{"formula": "Cu3TiF8", "sg": "P1", "xc": "r2SCAN+U", "mean Bader atomic volume of copper [Å³]": 12.7, "mean Bader atomic volume of titanium [Å³]": 6.5, "mean Bader atomic volume of fluorine [Å³]": 13.7}
{"formula": "intermetallic Ta2CrFe", "sg": "Cmcm", "xc": "r2SCAN", "mean Bader atomic volume of tantalum [Å³]": 15.9, "mean Bader atomic volume of chromium [Å³]": 13.2, "mean Bader atomic volume of iron [Å³]": 14.3}
{"formula": "Ti2InN (titanium indium nitride)", "sg": "R-3m", "xc": "r2SCAN", "mean Bader atomic volume of titanium [Å³]": 10.4, "mean Bader atomic volume of indium [Å³]": 24.7, "mean Bader atomic volume of nitrogen [Å³]": 11.9}
{"formula": "ScMnP", "sg": "P-62m", "xc": "r2SCAN", "mean Bader atomic volume of scandium [Å³]": 10.7, "mean Bader atomic volume of manganese [Å³]": 13.7, "mean Bader atomic volume of phosphorus [Å³]": 21.7}
{"formula": "AgZnF5 (silver zinc fluoride)", "sg": "P-1", "xc": "r2SCAN", "mean Bader atomic volume of silver [Å³]": 13.9, "mean Bader atomic volume of zinc [Å³]": 8.7, "mean Bader atomic volume of fluorine [Å³]": 14.3}
{"formula": "CsSb2Br7", "sg": "P-1", "xc": "r2SCAN+rVV10", "mean Bader atomic volume of cesium [Å³]": 38.9, "mean Bader atomic volume of antimony [Å³]": 22.0, "mean Bader atomic volume of bromine [Å³]": 38.3}
{"formula": "intermetallic MgZr6In", "sg": "Pm-3", "xc": "r2SCAN", "mean Bader atomic volume of magnesium [Å³]": 6.8, "mean Bader atomic volume of zirconium [Å³]": 24.1, "mean Bader atomic volume of indium [Å³]": 29.6}
{"formula": "Pa2H2SeS", "sg": "P-3m1", "xc": "r2SCAN", "mean Bader atomic volume of protactinium [Å³]": 19.6, "mean Bader atomic volume of hydrogen [Å³]": 6.2, "mean Bader atomic volume of selenium [Å³]": 25.6, "mean Bader atomic volume of sulfur [Å³]": 21.5}
{"formula": "MnFe2Ru", "sg": "F-43m", "xc": "r2SCAN", "mean Bader atomic volume of manganese [Å³]": 10.7, "mean Bader atomic volume of iron [Å³]": 11.6, "mean Bader atomic volume of ruthenium [Å³]": 17.5}
{"formula": "LiCuV4O12", "sg": "C2", "xc": "r2SCAN", "mean Bader atomic volume of lithium [Å³]": 3.2, "mean Bader atomic volume of copper [Å³]": 7.6, "mean Bader atomic volume of vanadium [Å³]": 7.4, "mean Bader atomic volume of oxygen [Å³]": 15.8}
{"formula": "Zr4VNi4P4", "sg": "I4/m", "xc": "r2SCAN", "mean Bader atomic volume of zirconium [Å³]": 13.4, "mean Bader atomic volume of vanadium [Å³]": 13.9, "mean Bader atomic volume of nickel [Å³]": 11.7, "mean Bader atomic volume of phosphorus [Å³]": 17.4}
{"formula": "Y2MnPdC", "sg": "P4/mmm", "xc": "r2SCAN", "mean Bader atomic volume of yttrium [Å³]": 15.4, "mean Bader atomic volume of manganese [Å³]": 16.4, "mean Bader atomic volume of palladium [Å³]": 31.4, "mean Bader atomic volume of carbon [Å³]": 15.1}
{"formula": "AuS", "sg": "C2/c", "xc": "r2SCAN", "mean Bader atomic volume of gold [Å³]": 21.4, "mean Bader atomic volume of sulfur [Å³]": 19.2}
{"formula": "intermetallic Sc4Ni2CuAg", "sg": "R-3m", "xc": "r2SCAN", "mean Bader atomic volume of scandium [Å³]": 11.3, "mean Bader atomic volume of nickel [Å³]": 22.3, "mean Bader atomic volume of copper [Å³]": 21.2, "mean Bader atomic volume of silver [Å³]": 24.7}
{"formula": "Rb2Co2NpS4 (rubidium cobalt neptunium sulfide)", "sg": "C2/m", "xc": "r2SCAN", "mean Bader atomic volume of rubidium [Å³]": 27.2, "mean Bader atomic volume of cobalt [Å³]": 13.0, "mean Bader atomic volume of neptunium [Å³]": 19.9, "mean Bader atomic volume of sulfur [Å³]": 28.6}
{"formula": "BaPt5Si3 (barium platinum silicide)", "sg": "Cmcm", "xc": "r2SCAN", "mean Bader atomic volume of barium [Å³]": 24.0, "mean Bader atomic volume of platinum [Å³]": 20.7, "mean Bader atomic volume of silicon [Å³]": 11.0}
{"formula": "Y6IrSe3S2", "sg": "C2/m", "xc": "r2SCAN", "mean Bader atomic volume of yttrium [Å³]": 15.6, "mean Bader atomic volume of iridium [Å³]": 34.6, "mean Bader atomic volume of selenium [Å³]": 32.0, "mean Bader atomic volume of sulfur [Å³]": 27.8}
{"formula": "LuPt2Si2 (lutetium platinum silicide)", "sg": "P4/nmm", "xc": "r2SCAN", "mean Bader atomic volume of lutetium [Å³]": 14.3, "mean Bader atomic volume of platinum [Å³]": 23.6, "mean Bader atomic volume of silicon [Å³]": 11.1}
{"formula": "CaAgSnTe3 (calcium silver tin telluride)", "sg": "P21/m", "xc": "r2SCAN+rVV10", "mean Bader atomic volume of silver [Å³]": 20.6, "mean Bader atomic volume of calcium [Å³]": 15.2, "mean Bader atomic volume of tin [Å³]": 22.9, "mean Bader atomic volume of tellurium [Å³]": 39.2}
{"formula": "C18H4CuF10N2O4", "sg": "P-1", "xc": "r2SCAN+rVV10", "mean Bader atomic volume of copper [Å³]": 10.5, "mean Bader atomic volume of carbon [Å³]": 8.4, "mean Bader atomic volume of oxygen [Å³]": 15.1, "mean Bader atomic volume of nitrogen [Å³]": 12.3, "mean Bader atomic volume of hydrogen [Å³]": 4.9, "mean Bader atomic volume of fluorine [Å³]": 15.7}
{"formula": "La3Y4In4", "sg": "Immm", "xc": "r2SCAN", "mean Bader atomic volume of lanthanum [Å³]": 29.7, "mean Bader atomic volume of yttrium [Å³]": 21.3, "mean Bader atomic volume of indium [Å³]": 45.3}
{"formula": "Ca2MnGa3", "sg": "P63/mmc", "xc": "r2SCAN", "mean Bader atomic volume of calcium [Å³]": 14.4, "mean Bader atomic volume of manganese [Å³]": 18.3, "mean Bader atomic volume of gallium [Å³]": 24.6}
{"formula": "MnZr(BO3)2", "sg": "R-3", "xc": "r2SCAN+U", "mean Bader atomic volume of manganese [Å³]": 10.1, "mean Bader atomic volume of zirconium [Å³]": 10.0, "mean Bader atomic volume of boron [Å³]": 1.5, "mean Bader atomic volume of oxygen [Å³]": 13.5}
{"formula": "Na(H2)(SH)", "sg": "Pmc21", "xc": "r2SCAN+rVV10", "mean Bader atomic volume of sodium [Å³]": 10.8, "mean Bader atomic volume of hydrogen [Å³]": 8.9, "mean Bader atomic volume of sulfur [Å³]": 37.7}
{"formula": "Fe4Ni", "sg": "Fmmm", "xc": "r2SCAN", "mean Bader atomic volume of iron [Å³]": 11.5, "mean Bader atomic volume of nickel [Å³]": 11.7}
{"formula": "Li4Mo5O17 (lithium molybdenum oxide)", "sg": "P-1", "xc": "r2SCAN", "mean Bader atomic volume of lithium [Å³]": 3.3, "mean Bader atomic volume of molybdenum [Å³]": 9.1, "mean Bader atomic volume of oxygen [Å³]": 14.8}
{"formula": "Sc3Ru3Ge2B", "sg": "P-62m", "xc": "r2SCAN", "mean Bader atomic volume of scandium [Å³]": 9.8, "mean Bader atomic volume of ruthenium [Å³]": 18.5, "mean Bader atomic volume of germanium [Å³]": 19.9, "mean Bader atomic volume of boron [Å³]": 8.9}
{"formula": "TcCl4 (technetium chloride)", "sg": "Pbca", "xc": "r2SCAN+rVV10", "mean Bader atomic volume of technetium [Å³]": 12.5, "mean Bader atomic volume of chlorine [Å³]": 27.2}
{"formula": "intermetallic RhIr4Al5", "sg": "P4/mmm", "xc": "r2SCAN", "mean Bader atomic volume of rhodium [Å³]": 20.9, "mean Bader atomic volume of iridium [Å³]": 22.8, "mean Bader atomic volume of aluminum [Å³]": 4.3}
{"formula": "CsRbGa2As2O7", "sg": "Imm2", "xc": "r2SCAN", "mean Bader atomic volume of cesium [Å³]": 36.4, "mean Bader atomic volume of rubidium [Å³]": 28.8, "mean Bader atomic volume of gallium [Å³]": 9.1, "mean Bader atomic volume of arsenic [Å³]": 20.9, "mean Bader atomic volume of oxygen [Å³]": 16.9}
{"formula": "MgI2", "sg": "R-3m", "xc": "r2SCAN+rVV10", "mean Bader atomic volume of magnesium [Å³]": 6.5, "mean Bader atomic volume of iodine [Å³]": 48.1}
{"formula": "intermetallic Ba2Ga5Sn3", "sg": "P-4m2", "xc": "r2SCAN", "mean Bader atomic volume of barium [Å³]": 28.2, "mean Bader atomic volume of gallium [Å³]": 23.6, "mean Bader atomic volume of tin [Å³]": 30.1}